Calculated properties

Crystal  Space group  Case  observed  Functional  Remark  Result
InGaAl₄N₆  Cm, no. 8  -  -  PET-OMAD-S+D3(BJ) (machine-learned potential)  -  average volume per atom 11.2 A^3/atom
TiCoNi₂Al₂  Amm2, no. 38  at 4 GPa  -  MS2  -  electronic DOS in a window of about ±0.2 eV centered on the Fermi energy 0.586 states/eV per atom
CrVO₃  R3c, no. 161  -  -  MACE-MPA-0 (machine-learned potential)  -  average volume per atom 10.5 A^3/atom
Ca₃GeP  Pm3̄m, no. 221  -  -  GGA-PBE  -  B0 36 GPa
4H-SiC  P63mc  -1.6% uniaxial strain along [0001]  unstrained SiC (4H, P63mc): band gap = 3.25 eV (298 K)  GFN1-xTB (tight binding)  -  calculated Eg 2.43 eV
MgLiP  Pnma  -  -  GGA-PBEsol  doubtful: it includes the strain energy of another functional's geometry  E_f -0.71 eV/atom
WIrO₆  P4/mmm, no. 123  -2.4% uniaxial strain parallel to [001]  -  GGA-PBEsol  -  electronic DOS in a window of about ±0.2 eV centered on the Fermi energy 0.372 states/eV per atom; strain energy Es 16.05 meV atom⁻¹; stress along the uniaxial loading direction (positive for tension) -16.28 GPa
MgZnTe₂  P3m1, no. 156  -  -  GGA-PBEsol  -  E_f -0.59 eV/atom
half-Heusler LiZnAs  F4̄3m, no. 216  -  -  GGA-PBEsol  without LO-TO splitting  highest optical phonon frequency at Γ 333 1/cm
FeTe  -  sheet  -  WC  -  vacuum work function 4.42 eV
Tl2LiInCl6  P-3m1  +1% uniaxial strain along [0001]  -  GGA-PBE  -  average volume per atom 29.1 A^3/atom
Ni2AsCl  P4mm  -  -  rev-vdW-DF2  -  electronic DOS in a window of about ±0.2 eV centered on the Fermi energy 0.802 states/eV per atom; Fermi-surface average of vF 2.425 10⁵ m/s
SnSe  -  two-dimensional structure, strained +2% along both in-plane axes  -  DFT-LDA  without LO-TO splitting  highest optical phonon frequency at Γ 205 1/cm
ZnSnO₂  P4mm, no. 99  lattice fixed to that of CdSnO₂  -  PBE+D3(BJ)  -  calculated Eg 1.43 eV
γ-P₃N₅  Imm2, no. 44  -  P3N5 (amorphous): optical gap = 5.1 eV (film, approximate value)  PBE0@PBE  -  calculated Eg 4.85 eV
SnSiO4  Cmmm  -  -  DFT-LDA  -  electron band mass 0.27 m0